Simulation summary

NiPtGeSi (Pmn2₁), +0.75% shear strain between [100] and [010]
functional: PET-OMat-S (machine-learned potential)
strain energy E_s: 0.159 meV/atom
shearing stress: 0.484 GPa